DFT results

* substitutional O<sub>2</sub> on the Se site in freestanding single-layer 1T-ZrSe<sub>2</sub>: HSE06 (remark: depends on the cell's size; the same atoms are lower as another defect; one charge is never the lowest in HSE06 (negative U); such values missed their lab check) transition level above valence band (0/-1) 1.01 eV, transition level below conduction band (0/-1) 0.20 eV, transition level relative to the vacuum level (0/-1) -5.17 eV